Computed values

Within r2SCAN, ScYInGa [P4mm] (in the unit cell of LaYInGa) is found to have an avg. NN distance rNN of 3.178 Å and a ⟨dNN⟩ (Sc site, 14-fold coordination) of 3.427 Å. MgBeCu2F8 [P-1] was studied in HSE06 (remark: doubtful: two programs disagree under PBEsol), where its avg. NN distance rNN equals 1.811 Å, its lattice parameter b equals 5.256 Å and its lattice constant c equals 5.600 Å. Within r2SCAN, B2 cobalt monoaluminide [Pm-3m] (shear strain of +4.5% between the [001] and [110] directions) is found to have an avg. NN distance rNN of 2.393 Å, a d_min(Al–first shell) of 2.393 Å and a largest Al–ligand distance in the first coordination shell of 2.497 Å. K₃GeSe₃ [C2/m] (-3.6% biaxial (010) strain at constant perpendicular cell length) was studied in r2SCAN, where its avg. NN distance rNN equals 2.714 Å, its d_min(Se–first shell) equals 2.352 Å and its largest Se–ligand distance in the first coordination shell equals 2.354 Å. Within HSE06, Mg₂PbSnS₄ [Pmm2] (in the unit cell of Mg₂PbSnSe₄) is found to have an avg. NN distance rNN of 2.672 Å and a ⟨dNN⟩ (S site, 6-fold coordination) of 2.926 Å. Within HSE06, B5N3PAs [Imm2] (+0.75% shear strain between [001] and [100]) is found to have an avg. NN distance rNN of 1.716 Å, a d_min(P–first shell) of 1.844 Å and a largest P–ligand distance in the first coordination shell of 1.883 Å. Within r2SCAN, CuPdIn [C2/m] (on the lattice of PtPdIn) is found to have an avg. NN distance rNN of 2.761 Å and a ⟨dNN⟩ (Cu site, 12-fold coordination) of 2.860 Å. Within PBEsol, B2NP [Pmn21] (+3.6% shear strain between [100] and [010]) is found to have an avg. NN distance rNN of 1.669 Å, a d_min(P–first shell) of 1.856 Å and a largest P–ligand distance in the first coordination shell of 1.964 Å. NiBi2 [C2/m] (+2.4% uniaxial strain along [001], other dimensions held) was studied in r2SCAN, where its avg. NN distance rNN equals 2.680 Å, its d_min(Bi–first shell) equals 2.709 Å and its largest Bi–ligand distance in the first coordination shell equals 3.023 Å. KLaHf2O6 [P4/mmm] (on the lattice of KLaTi2O6) was studied in HSE06, where its avg. NN distance rNN equals 2.094 Å and its ⟨dNN⟩ (Hf site, 6-fold coordination) equals 1.961 Å. ordered Mg₀.₂₅Cd₀.₇₅Te [P-4m2] (in the unit cell of MgZn₃Te₄) was studied in HSE06, where its avg. NN distance rNN equals 2.688 Å and its ⟨dNN⟩ (Cd site, 4-fold coordination) equals 2.710 Å. Within r2SCAN, In₃AlSb₂As₂ [R3m] (+2.4% biaxial (0001) strain at constant perpendicular cell length) is found to have an avg. NN distance rNN of 2.679 Å, a d_min(Sb–first shell) of 2.805 Å and a largest Sb–ligand distance in the first coordination shell of 2.855 Å. Within PBEsol, AuGaTe₂ [I-42d] (+3.6% strain along [110], no Poisson relaxation) is found to have an avg. NN distance rNN of 2.686 Å, a d_min(Ga–first shell) of 2.674 Å and a largest Ga–ligand distance in the first coordination shell of 2.700 Å. Within r2SCAN, Ti₃Zn₂Si [P4/mmm] (in the unit cell of Ti₃Zn₂Ga) is found to have an avg. NN distance rNN of 2.735 Å and a ⟨dNN⟩ (Si site, 12-fold coordination) of 2.725 Å. InAl2BN4 [P-42m] (+3.6% uniaxial strain along [001], other dimensions held) was studied in r2SCAN, where its avg. NN distance rNN equals 1.801 Å, its d_min(N–first shell) equals 1.687 Å and its largest N–ligand distance in the first coordination shell equals 1.687 Å. CoCu₂In₂ [P3m1] (in the unit cell of CoAu₂In₂) was studied in PBEsol, where its avg. NN distance rNN equals 2.598 Å and its mean first-shell distance at the Cu site equals 2.796 Å. ZnIn₂SnAs₄ [I-42m] (in the unit cell of ZnIn₂SnP₄) was studied in r2SCAN, where its avg. NN distance rNN equals 2.443 Å and its ⟨dNN⟩ (As site, 4-fold coordination) equals 2.506 Å. InTaO4 [C2/m] (+1.5% uniaxial strain along [010], other dimensions held) was studied in r2SCAN, where its avg. NN distance rNN equals 1.955 Å, its d_min(Ta–first shell) equals 1.814 Å and its largest Ta–ligand distance in the first coordination shell equals 2.263 Å. SnSTe [C2/m] (+1.6% biaxial strain in the (100) plane, other dimensions held) was studied in r2SCAN+rVV10, where its avg. NN distance rNN equals 2.727 Å, its d_min(Sn–first shell) equals 2.632 Å and its largest Sn–ligand distance in the first coordination shell equals 2.918 Å. Within r2SCAN, wolframite-type scandium orthoniobate [P2/c] (+2% strain along [001], no Poisson relaxation) is found to have an avg. NN distance rNN of 1.953 Å, a d_min(O–first shell) of 1.888 Å and a largest O–ligand distance in the first coordination shell of 2.196 Å. Nb₂WSi₆ [C222] (in the unit cell of V₂WSi₆) was studied in r2SCAN, where its avg. NN distance rNN equals 2.482 Å and its ⟨dNN⟩ (Nb site, 10-fold coordination) equals 2.591 Å. Within r2SCAN, MnRe₃Ga₄Si₄ [I4mm] (+3% strain along [110], no Poisson relaxation) is found to have an avg. NN distance rNN of 2.542 Å, a d_min(Ga–first shell) of 2.579 Å and a largest Ga–ligand distance in the first coordination shell of 3.255 Å. TlYTe₂ [R3m] (in the unit cell of TlBiTe₂) was studied in HSE06, where its avg. NN distance rNN equals 3.207 Å and its ⟨dNN⟩ (Y site, 6-fold coordination) equals 3.109 Å. Within r2SCAN, titanium(IV) selenide [Fd-3m] (in the unit cell of TiS₂) is found to have an avg. NN distance rNN of 2.504 Å and a ⟨dNN⟩ (Se site, 3-fold coordination) of 2.504 Å.